DFT (r2SCAN) run on amorphous Ga-Zn oxide (Ga:Zn = 5:1), O atom (bonded to 3 Ga at 1.87 to 1.91 Å), defect-free, quenched sample 4 (remark: such values missed their lab check; a learned potential made the glass) finished: nuclear quadrupole coupling constant C_Q of ¹⁷O = 5.66 MHz, EFG asymmetry parameter η = 0.38